formula; case; theory; remark; result
InGaZnO4 (amorphous, quench rate = 270 K/ps); "Ga atom (bonded to 4 O; 2.49 Å from the defect) at interstitial H (charge -1; as a hydroxyl; nearest metals Ga at 2.5 Å, Zn at 2.6 Å, Ga at 2.6 Å, In at 2.8 Å and Ga at 3.0 Å)"; HSE06 on r2SCAN geometries; "such values missed their lab check; a learned potential made the glass; metals trap two of the electrons, and in HSE06 such forms are almost never as stable as charge +1; includes a lasting rearrangement of the glass; the sign means little, as η is near 1"; quadrupole interaction constant C_Q of the ⁷¹Ga nucleus -22.9 MHz
amorphous InGaZnO_x (In/Ga/Zn molar ratio 1/2/1); "Ga atom (bonded to 4 O; 2.20 Å from the defect) at an O vacancy holding one H (charge +1; as H on metal; the missing O was bonded to 3 In and 1 Ga; nearest metals In at 1.9 Å, In at 2.5 Å, In at 2.6 Å, Ga at 2.7 Å and Zn at 3.0 Å)"; LAK on r2SCAN geometries; "such values missed their lab check; a learned potential made the glass; includes a lasting rearrangement of the glass"; quadrupole interaction constant C_Q of the ⁷¹Ga nucleus -21.2 MHz
amorphous Ga-Zn mixed oxide with a molar Ga-to-Zn ratio of 1:5; Ga atom (bonded to 4 O at 1.79 to 1.94 Å) (the higher in coupling of 2 such), quenched structure 2, no defects; r²SCAN; "such values missed their lab check; a learned potential made the glass; the sign means little, as η is near 1"; "quadrupole interaction constant C_Q of the ⁷¹Ga nucleus -19.8 MHz; asymmetry η_Q of the quadrupole coupling tensor 0.92"
amorphous In-Ga oxide (In:Ga = 1:5); Ga atom (bonded to 4 O at 1.83 to 1.89 Å) (the 2nd highest in coupling of 3 such), defect-free, quenched sample 1; LAK on r2SCAN geometries; "such values missed their lab check; a learned potential made the glass"; quadrupole interaction constant C_Q of the ⁷¹Ga nucleus 8.9 MHz
Ga2O3 in the amorphous phase; "Ga atom (bonded to 5 O; 3.08 Å from the defect) at interstitial H (charge -1; as H on metal; nearest metals Ga at 1.5 Å, Ga at 3.0 Å, Ga at 3.1 Å, Ga at 3.1 Å and Ga at 3.2 Å)"; r²SCAN; "such values missed their lab check; a learned potential made the glass; usually not the lowest form at this charge"; "quadrupole interaction constant C_Q of the ⁷¹Ga nucleus -16.7 MHz; asymmetry η_Q of the quadrupole coupling tensor 0.74"
amorphous InGaZnO_x (In/Ga/Zn molar ratio 2/1/3); Ga atom (bonded to 4 O at 1.79 to 1.93 Å), quenched structure 2, no defects; r2SCAN with semicore states; "such values missed their lab check; a learned potential made the glass"; quadrupole interaction constant C_Q of the ⁷¹Ga nucleus 19.6 MHz
amorphous InGaZnO_x (In/Ga/Zn molar ratio 2/1/1); "Ga atom (bonded to 5 O; 3.54 Å from the defect) at interstitial H (charge -1; as a hydroxyl; nearest metals In at 2.8 Å, In at 2.8 Å, In at 2.9 Å, In at 3.0 Å and In at 3.1 Å)"; LAK on r2SCAN geometries; "such values missed their lab check; a learned potential made the glass; it may ionize in a larger cell; metals trap two of the electrons, and in HSE06 such forms are almost never as stable as charge +1; includes a lasting rearrangement of the glass"; quadrupole interaction constant C_Q of the ⁷¹Ga nucleus -11.6 MHz
amorphous In-Ga mixed oxide with a molar In-to-Ga ratio of 1:1; Ga atom (bonded to 4 O at 1.82 to 1.87 Å), quenched structure 1, no defects; HSE06 on r2SCAN geometries; "such values missed their lab check; a learned potential made the glass"; quadrupole interaction constant C_Q of the ⁷¹Ga nucleus 18.7 MHz